Computed values

Calculations on tetragonal SnLa<sub>3</sub> [No. 82] (no spin) with DFT (r2SCAN) yield a formation energy of -0.52 eV/atom.

Calculations on tetragonal BiPt<sub>2</sub>Y<sub>5</sub> [No. 140] with DFT (r2SCAN) yield a formation energy of -1.02 eV/atom.

With r²SCAN+rVV10, we obtain for rhombohedral Ge<sub>3</sub>S<sub>5</sub> [No. 166] a formation energy of -0.14 eV/atom.

With DFT (r2SCAN), we obtain for orthorhombic GaCrVN [No. 62] a formation energy of -0.66 eV/atom.